DFT results

low-density amorphous InGaZnO<sub>4</sub> (4.75 g/cm³), O atom (bonded to 1 In, 1 Ga and 1 Zn; 2.38 Å from the defect) at an O vacancy holding one H (charge +1; as H on metal; the missing O was bonded to 1 In, 1 Ga and 2 Zn; nearest metals Zn at 1.7 Å, Zn at 1.9 Å, Ga at 2.2 Å, In at 2.5 Å and Zn at 3.1 Å) by LAK on r²SCAN geometries (remark: such values missed their lab check; a learned potential made the glass) => ¹⁷O QCC (C_Q) 4.10 MHz